Task: estimate the DFT-PBEsol result for CoMn<sub>4</sub>Nb<sub>5</sub> [P4/mmm].
Answer: formation energy -0.13 eV/atom

Task: estimate the DFT-HSE06 result for TcRb<sub>2</sub>CsO<sub>4</sub> [I-42m] (remark: doubtful: the cells may be in different spin or electronic states, so their differences needn't come from the stated change).
Answer: formation energy -1.53 eV/atom

Q: What does RPA@PBEsol give for 2H-vanadium(IV) sulfide [P6<sub>3</sub>/mmc] (remark: doubtful: it includes the strain energy of another functional's geometry)?
A: The formation energy is -1.02 eV/atom.

Q: What does DFT-PBEsol give for NbMn<sub>2</sub>CoO<sub>6</sub> [P1]?
A: The formation energy is -1.74 eV/atom.

Q: What does vdW-DF3-opt1 give for VCu<sub>2</sub>NaS<sub>4</sub> [P-42m] (remark: doubtful: it includes the strain energy of another functional's geometry)?
A: The formation energy is -0.81 eV/atom.

Q: What does mBEEF give for Cu<sub>3</sub>MoTe<sub>4</sub> [P-43m] (remark: doubtful: a missing or small moment may come from starting with too little spin, or none)?
A: The formation energy is -0.14 eV/atom.

Q: What does DFT-r2SCAN give for Ga<sub>2</sub>Mo<sub>2</sub>C [P6<sub>3</sub>/mmc]?
A: The formation energy is -0.17 eV/atom.

Q: What does SCAN give for NbHf<sub>2</sub>VO<sub>8</sub> [Cmm2] (remark: doubtful: it includes the strain energy of another functional's geometry)?
A: The formation energy is -3.37 eV/atom.

Task: estimate the PET-OMAD-S (machine-learned potential) result for 1T-molybdenum(IV) selenide (remark: doubtful: it includes the strain energy of another functional's geometry).
Answer: formation energy -0.49 eV/atom
As measured, MoSe2 (P63/mmc) has a formation enthalpy of -234.4 kJ/mol (298 K, fluorine combustion calorimetry).

Task: estimate the MACE-MPA-0 (machine-learned potential) result for KNaUCl6 [Cm].
Answer: formation energy -1.95 eV/atom
As measured, KNaUCl6 (phase not stated) has a formation enthalpy of -452 kcal/mol (298 K).

Task: estimate the DFT-r2SCAN result for CrNb<sub>2</sub>Ta<sub>3</sub>C<sub>6</sub> [P3m1].
Answer: formation energy -0.59 eV/atom

Task: estimate the RPA@r²SCAN result for Mn<sub>2</sub>C [P6<sub>3</sub>/mmc].
Answer: formation energy -0.03 eV/atom

Q: What does DFT-PBEsol give for BiCs<sub>4</sub>SbO<sub>5</sub> [Cm]?
A: The formation energy is -1.48 eV/atom.

Q: What does vdW-DF2 give for GaFeZr<sub>2</sub>C [P4/mmm] (remark: not the ground state)?
A: The formation energy is -0.41 eV/atom.

Q: What does BEEF-vdW give for Zr<sub>6</sub>P<sub>3</sub>Se<sub>4</sub>S<sub>2</sub> [C2/m]?
A: The formation energy is -1.40 eV/atom.

Task: estimate the PET-OMat-S (machine-learned potential) result for Zr4Ag3Pd5Sn4 [P-43m].
Answer: formation energy -0.49 eV/atom